Q: What does HSE06 on r²SCAN geometries give for an O atom (bonded to 3 Ga and 1 Zn; to 2 Ga and 1 Zn without the defect; 3.84 Å from the defect) at interstitial H (charge +1; as a hydroxyl; nearest metals Ga at 2.5 Å, Ga at 2.5 Å, Zn at 2.9 Å, In at 3.0 Å and In at 3.9 Å) in a-InGaZnO (In:Ga:Zn = 1:2:1) (remark: such values missed their lab check; a learned potential made the glass)?
A: The ¹⁷O quadrupole coupling constant (C_Q) is 5.70 MHz.

Task: estimate the CCSD(T)//ωB97X-D3(BJ) result for the gas-phase dissociative electron attachment e⁻ + Si(tBu)Cl3 → Si(tBu)Cl2 + Cl⁻ (remark: not checked against measurements).
Answer: thermochemical threshold at 0 K 1.28 eV

Task: estimate the PBEsol on r²SCAN geometries result for a Pd_W center in WN (tungsten mononitride) (Pm-3m, cubic) (Δμ_i ≤ 0 and vacancy E_f ≥ 0 as the only bounds on the rich limits, no limits from other compounds) (remark: not checked against measurements).
Answer: defect formation energy of dissolved Pd, W-rich chemical potentials, bulk Pd reference 3.32 eV and defect formation energy of dissolved Pd, N-rich chemical potentials, bulk Pd reference 2.23 eV

Q: What does DFT-LDA give for Er-doped polar orthorhombic HfO2 (Pca2₁) with Er on 6.25% of cation sites and charge-compensating vacancies on 1.56% of O sites (Hf30Er2O63 SQS supercell, one configuration, matched to the polar phase's (111) plane at +2% biaxial strain, own lowest-energy orientation) (remark: not checked against measurements; 4f levels left out)?
A: The calculated band gap E_g (counting any defect levels) is 3.5 eV.